Within r2SCAN, tellurium incorporated on the iodine sublattice in I1 Li2 O6 Y1 in R-3, rhombohedral (1 in 4) is found to have a net magnetic moment of the simulation cell (spin only) of 1 μ_B and a largest local spin magnetic moment μ_spin of 0.145 μ_B.

Within SOGGA11-X, Cd2Zn3HgS3Se3 in Cm is found to have an energy at which optical absorption first reaches 10 per micrometre of 4.127 eV, a reflectivity at 589 nm of 15.11 %, an optical constant n at 589 nm of 2.272, a k (589 nm) of 0.000, an optical constant n at 193 nm of 2.643 and a k (193 nm) of 0.908.

Within r²SCAN+D3(BJ), Hf2 Pt1 S3 Se3 in Cm, monoclinic (remark: doubtful) is found to have a CBM effective mass of 0.98 mₑ.

Within r²SCAN+D3(BJ)-ATM, a (11-20) slab of Al1 In1 O3 in R3c, rhombohedral (5.1 Å film) is found to have an ionisation energy of 6.60 eV.

NbSi4C5 in P3m1 was studied in HSE06, where its average DOS within approximately ±0.4 eV of the Fermi level equals 0.176 states/eV per atom.

A (100) slab of Ag8 Y3 in C2/m, monoclinic (9.1 Å film) was studied in HISS, where its average DOS within approximately ±0.2 eV of the Fermi level equals 0.458 states/eV per atom.

Within r2SCAN, cadmium incorporated on the aluminum sublattice in Al2 Ba2 Ca1 Pt7 in C2/m, monoclinic (1 in 6) is found to have a substitutional energy of 2.18 eV.

Within PBEsol, the (001) surface of ScAu4 in I4/m (8.1 Å film) is found to have a work function Φ of 4.43 eV.

A (110) slab of Au1 Nb2 V1 in P4/mmm, tetragonal (9.1 Å film) was studied in MGGAC, where its work function Φ equals 4.43 eV.

Within AM05, Ta substituting for In in wurtzite InAs in P63mc (6.25% Ta) is found to have a net magnetic moment of the simulation cell (spin only) of 1.926 μ_B and a largest local spin magnetic moment μ_spin of 1.196 μ_B.

SnGe2Si4C3 in Cm was studied in OFR2, where its calculated band gap Eg equals 0.00 eV.

A neutral vacancy on the aluminum sublattice (10-fold site) in Al5 Ba3 in P63/mmc, hexagonal (32-atom cell) was studied in vdW-DF-cx, where its average DOS within approximately ±0.4 eV of the Fermi level equals 0.525 states/eV per atom.